* AlN(0001), with NH2 on three in four of the top Al atoms and NH3 on the rest, then modified (NH2 replaced by Cl: 1.0 per nm²), recoil ejection of Cl from the surface, kick along the outward normal to the Cl atom, which has 1 Cl-Al bond to the surface and lies 0.22 Å below the highest atom, 1.00 nm² cell at 0 K, one trajectory after a recoil of 6.736 eV: r²SCAN molecular dynamics ΔPE at 8.78 fs 0.48 eV, ΔPE at 17.78 fs 1.04 eV, ΔPE at 26.78 fs 1.51 eV, ΔPE at 37.28 fs 1.97 eV, ΔPE at 46.28 fs 2.28 eV, ΔPE at 58.28 fs 2.67 eV
* two-dimensional WSe2 monolayer, one impact of a neutral 50 eV Ar atom, incidence: normal, aim offset: 0.1 Å from center of widest top-layer gap, impact parameters: 1.81 Å (Se, top) and 1.94 Å (Se, top), slab: 0 K, depth origin: highest host atom (negative = above): r²SCAN molecular dynamics (remark: one trajectory, not a mean) ΔPE at 0.8 fs -0.02 eV, ΔPE at 5 fs 0.11 eV, ΔPE at 9.2 fs 0.93 eV, ΔPE at 13.5 fs 4.05 eV, ΔPE at 18 fs 11.33 eV, ΔPE at 19.9 fs 14.94 eV
* clean (100) surface of tungsten, one impact of a neutral 25 eV He atom, normal incidence, impact parameters 1.86 and 1.99 Å to two top-layer W atoms, slab at 0 K, depth measured from the topmost host atom, positive inward: r²SCAN molecular dynamics (remark: one trajectory, not a mean) ΔPE at 456.3 fs 12.50 eV
* clean Si(100) (p(2×2), buckled dimers), one impact of a neutral 50 eV Ar atom, normal incidence aimed 1.31 Å from one Si and 0.90 Å from another, these lying 0.7 Å and 1.4 Å below the top respectively, slab at 0 K, host's highest atom as depth zero with negative values above it: r²SCAN molecular dynamics (remark: one trajectory, not a mean) ΔPE at 0.8 fs -0.02 eV, ΔPE at 5 fs 0.10 eV, ΔPE at 9.2 fs 0.77 eV, ΔPE at 13.5 fs 3.31 eV, ΔPE at 17.9 fs 10.94 eV, ΔPE at 23.2 fs 19.38 eV
* reconstructed m-HfO2(001) (initially bare) with 5.7 per nm² of O→2 Cl substitutions, recoil ejection of HfCl from the surface, centre-of-mass kick of 10.42 eV on HfCl along the outward normal, anchored by 2 Hf-O and 3 Hf-Cl bonds, Hf lying 2.26 Å under the highest atom, 1.06 nm² cell, 0 K, one trajectory: r²SCAN molecular dynamics (remark: may be off, as the trajectory didn't conserve energy well) ΔPE at 17.04 fs 1.42 eV, ΔPE at 38.04 fs 3.79 eV, ΔPE at 63.63 fs 5.58 eV, ΔPE at 103.21 fs 6.85 eV, ΔPE at 161.8 fs 6.29 eV, ΔPE at 239.96 fs 7.12 eV
* bare cubic TaN(100), recoil ejection of Ta from the surface, single trajectory, Ta bonded to 5 N atoms of the slab and 0.35 Å lower than the highest atom, given 9.477 eV of kinetic energy along the outward normal, 0.77 nm² supercell, T = 0 K: r²SCAN molecular dynamics ΔPE at 16.41 fs 1.07 eV, ΔPE at 36.06 fs 2.56 eV, ΔPE at 55.71 fs 4.18 eV, ΔPE at 78.17 fs 5.94 eV, ΔPE at 109.04 fs 7.08 eV, ΔPE at 151.15 fs 7.47 eV
* copper (110) (clean starting surface, added sulfur coverage 8.4 nm⁻²), recoil ejection of S from the surface, 6.292 eV S recoil perpendicular to and away from the surface, outermost site, 4 S–Cu surface bonds, cell area 0.72 nm², 0 K, one run: r²SCAN molecular dynamics ΔPE at 8.74 fs 0.61 eV, ΔPE at 18.4 fs 1.76 eV, ΔPE at 27.53 fs 2.67 eV, ΔPE at 40.1 fs 3.35 eV, ΔPE at 54.72 fs 3.91 eV, ΔPE at 75.26 fs 4.39 eV
* Si0.5Ge0.5(100)-(2×1):H surface (initially one H per dimer atom) with HCl added at a coverage of 2.4 nm⁻², recoil ejection of Cl from the surface, outermost Cl atom with 1 Cl-Si bond to the surface, 4.203 eV recoil along the outward surface normal, 1.22 nm² cell, 0 K, single trajectory: r²SCAN molecular dynamics ΔPE at 10.71 fs 0.49 eV, ΔPE at 23.46 fs 1.26 eV, ΔPE at 38.86 fs 1.88 eV, ΔPE at 69.66 fs 2.43 eV, ΔPE at 131.26 fs 2.92 eV, ΔPE at 243.46 fs 3.10 eV
* MgO(100) with each replaced O exchanged for 2 F, 0.7 per nm², starting from the bare surface, recoil ejection of F from the surface, single trajectory, F bonded to 5 Mg atoms of the slab and 1.86 Å lower than the highest atom, given 15.3 eV of kinetic energy along the outward normal, 1.41 nm² supercell, T = 0 K: r²SCAN molecular dynamics ΔPE at 4.37 fs 1.11 eV, ΔPE at 9.06 fs 3.50 eV, ΔPE at 13.37 fs 4.03 eV, ΔPE at 19.73 fs 3.81 eV, ΔPE at 25.43 fs 4.71 eV, ΔPE at 32.48 fs 6.12 eV
* reconstructed bare β-Si3N4(0001), one impact of a neutral 5 eV O atom, normal impact, in-plane distance from the aim point 1.78 Å for N (depth 0.8 Å) and 0.46 Å for Si (depth 1.9 Å), sample at 0 K, depths referenced to the topmost host atom, negative outward: r²SCAN molecular dynamics (remark: the total energy wasn't well conserved; one trajectory, not a mean) ΔPE at 54.7 fs 1.42 eV, ΔPE at 68.2 fs 0.23 eV, ΔPE at 82.1 fs 0.46 eV, ΔPE at 103.3 fs 0.14 eV, ΔPE at 165 fs 0.09 eV, ΔPE at 207.1 fs 0.05 eV
* aluminum (111) (clean starting surface, added fluorine coverage 29.0 nm⁻²), recoil ejection of F from the surface, 10.41 eV F recoil perpendicular to and away from the surface, outermost site, 2 F–Al surface bonds, cell area 0.83 nm², 0 K, one run: r²SCAN molecular dynamics (remark: the fragment may still share charge with the slab where its flight was stopped) ΔPE at 5.35 fs 1.32 eV, ΔPE at 11.3 fs 3.43 eV, ΔPE at 16.98 fs 4.84 eV, ΔPE at 24.87 fs 6.00 eV, ΔPE at 34.03 fs 6.72 eV, ΔPE at 42.61 fs 7.07 eV
* hydroxylated α-phase Al2O3(0001) bearing 15.3 μ-OH per nm², recoil ejection of Al from the surface, single trajectory, Al bonded to 6 O atoms of the slab and 1.76 Å lower than the highest atom, given 8.111 eV of kinetic energy along the outward normal, 1.37 nm² supercell, T = 0 K: r²SCAN molecular dynamics (remark: may be off, as the trajectory didn't conserve energy well) ΔPE at 7.47 fs 2.30 eV, ΔPE at 17.02 fs 3.13 eV, ΔPE at 30.7 fs 4.95 eV, ΔPE at 54.94 fs 5.31 eV, ΔPE at 96.93 fs 4.89 eV, ΔPE at 127.67 fs 5.71 eV
* monoclinic-phase ZrO2(-111) without adsorbates, recoil ejection of Zr from the surface, single trajectory, Zr bonded to 6 O atoms of the slab and 0.90 Å lower than the highest atom, given 18.23 eV of kinetic energy along the outward normal, 1.33 nm² supercell, T = 0 K: r²SCAN molecular dynamics ΔPE at 104.51 fs 13.18 eV, ΔPE at 140.74 fs 14.08 eV, ΔPE at 179.33 fs 13.90 eV, ΔPE at 222.34 fs 14.21 eV
* initially bare TiN(100), after 11.2 exchanges per nm² of N for 2 O, one impact of a neutral 25 eV Ar atom, impinging along the normal, lateral distances 1.72 Å to O raised 0.4 Å above the top and 1.61 Å to O raised 0.2 Å above the top, 0 K slab, depths referenced to the host's top atom (positive below, negative above): r²SCAN molecular dynamics (remark: one trajectory, not a mean) ΔPE at 193.7 fs 7.97 eV, ΔPE at 319.1 fs 5.70 eV
* ruthenium (0001) (clean starting surface, added chlorine coverage 15.9 nm⁻²), recoil ejection of Cl from the surface, outermost Cl atom with 1 Cl-Ru bond to the surface, 3.496 eV recoil along the outward surface normal, 0.76 nm² cell, 0 K, single trajectory: r²SCAN molecular dynamics ΔPE at 174.78 fs 2.43 eV
* GaN (10-10) bearing one NH2 on every topmost Ga atom and one H on every topmost N atom, recoil ejection of Ga(NH2) from the surface, single trajectory, recoil energy 12.65 eV, whole Ga(NH2) group kicked along the outward surface normal, 3 Ga–N bonds to the surface, group's Ga atom 2.47 Å below the topmost atom, 0.99 nm² cell, 0 K: r²SCAN molecular dynamics (remark: may be off, as the trajectory didn't conserve energy well) ΔPE at 144.14 fs 9.30 eV, ΔPE at 202.39 fs 9.22 eV, ΔPE at 263.3 fs 8.91 eV
* clean (110) surface of molybdenum, one impact of a neutral 50 eV Ar atom, normal incidence, impact parameters 1.56 and 1.68 Å to two top-layer Mo atoms, slab at 0 K, depth measured from the topmost host atom, positive inward: r²SCAN molecular dynamics (remark: one trajectory, not a mean) ΔPE at 0.8 fs -0.03 eV, ΔPE at 5 fs 0.04 eV, ΔPE at 9.2 fs 0.38 eV, ΔPE at 13.4 fs 1.53 eV, ΔPE at 17.7 fs 5.47 eV, ΔPE at 22.4 fs 16.02 eV
* Si–H-terminated 4H-SiC(0001) (one H on each outermost Si), one impact of a neutral 25 eV Ar atom, incident along the surface normal, aim point 0.1 Å from the topmost Si, trajectory 0.10 Å from H (1.5 Å above the top) and 0.10 Å from a top Si, T = 0 K, depth measured down from the topmost host atom (negative above): r²SCAN molecular dynamics (remark: one trajectory, not a mean) ΔPE at 35.6 fs 10.65 eV, ΔPE at 49.9 fs 15.67 eV, ΔPE at 103.9 fs 12.11 eV, ΔPE at 133.9 fs 9.45 eV, ΔPE at 148.4 fs 9.68 eV, ΔPE at 177 fs 12.62 eV
* hydroxylated α-cristobalite SiO2(101) surface (4.9 ≡Si–OH per nm²) with HCl added at 4.9 per nm², one impact of a neutral 50 eV Ar atom, along the surface normal, aiming point 0.1 Å from the uppermost Si atom, trajectory missing Cl 2.3 Å above the top by 1.42 Å and H 0.8 Å above the top by 0.07 Å, 0 K slab, depth d > 0 below the host's highest atom, d < 0 above it: r²SCAN molecular dynamics (remark: one trajectory, not a mean) ΔPE at 0.8 fs 0.00 eV, ΔPE at 5 fs 0.09 eV, ΔPE at 9.2 fs 0.82 eV, ΔPE at 13.4 fs 3.93 eV, ΔPE at 17.7 fs 8.86 eV, ΔPE at 22.4 fs 6.83 eV